DFT results

When the recoil ejection of OH from the surface of hydroxylated monoclinic HfO2(-111), with 2.3 terminal OH and 2.3 bridging OH per nm² (kick along the outward normal to the group OH as a whole, which has 1 O-Hf bond to the surface and whose O lies 0.57 Å below the highest atom, 1.31 nm² cell at 0 K) is calculated with r2SCAN molecular dynamics (remark: not checked against measurements), the outward kinetic energy left to the OH once it has escaped (estimated after a recoil of 6.542 eV) is 0.13 eV, the outward kinetic energy left to the OH once it has escaped (estimated after a recoil of 6.903 eV) is 0.50 eV and the outward kinetic energy left to the OH once it has escaped (estimated after a recoil of 8.644 eV) is 2.18 eV.